rev-vdW-DF2 run on InLaOI2 (P4/nmm) finished: volume = 30.8 Å³ per atom
r2SCAN+rVV10 run on SbBr3 (R-3) finished: density = 4.26 g/cm³, energy above competing phases = 13 meV/atom, cohesive energy = 2.46 eV/atom [experiment: SbBr3 (alpha, P212121): density = 4.36 g/cm³ (calculated from X-ray cell); SbBr3 (phase not stated): cohesive energy = 2.25 eV per atom (heats of formation)]
DFT (r2SCAN) run on LuPd2Au (P42/mmc) finished: density = 14.13 g/cm³, energy above competing phases = 8 meV/atom, cohesive energy = 4.90 eV/atom, states at Fermi level = 0.24 per eV per atom
r2SCAN+rVV10 run on Cs2Ti3O7 (C2/c) finished: volume = 19.4 Å³ per atom